With r2SCAN molecular dynamics, we obtain for the recoil ejection of S2MoF3 from the surface of fluorine-modified monolayer MoS₂ with 2.9 F per nm² (whole S₂MoF₃ group kicked along the outward surface normal, 2 S–Mo bonds to the surface, group's S atom 3.93 Å below the topmost atom, 1.40 nm² cell, 0 K) (remark: not checked against measurements) an outward kinetic energy left to the S2MoF3 once it has escaped (estimated after a recoil of 4.113 eV) of 0.25 eV.